Crystal & Symmetry & Functional & Result \\
\hline
Y$_4$Bi$_2$PTe & P2/m & r2SCAN+rVV10 & second-order elastic constant C$_{11}$ 123 GPa; second-order elastic constant C$_{12}$ 34.7 GPa; second-order elastic constant C$_{13}$ 49.6 GPa; second-order elastic constant C$_{22}$ 124 GPa; second-order elastic constant C$_{23}$ 49.8 GPa; second-order elastic constant C$_{33}$ 110 GPa \\
La5Ge2P2 & Cmce & r2SCAN+rVV10 & second-order elastic constant C$_{11}$ 126 GPa; second-order elastic constant C$_{12}$ 37.4 GPa; second-order elastic constant C$_{13}$ 41.4 GPa; second-order elastic constant C$_{22}$ 126 GPa; second-order elastic constant C$_{23}$ 37.6 GPa; second-order elastic constant C$_{33}$ 121 GPa \\
Ba$_3$Rh$_3$Sn & Cmcm & r²SCAN & second-order elastic constant C$_{44}$ 15.9 GPa; second-order elastic constant C$_{55}$ 20.6 GPa; second-order elastic constant C$_{66}$ 18.0 GPa \\
C$_{24}$H$_{20}$Cd$_2$Cl$_2$N$_{12}$O$_2$ & P$\bar{1}$ & r2SCAN+rVV10 & second-order elastic constant C$_{24}$ 2.9 GPa; second-order elastic constant C$_{25}$ -1.1 GPa; second-order elastic constant C$_{26}$ 2.0 GPa; second-order elastic constant C$_{34}$ 3.3 GPa; second-order elastic constant C$_{35}$ -3.9 GPa; second-order elastic constant C$_{36}$ -0.6 GPa \\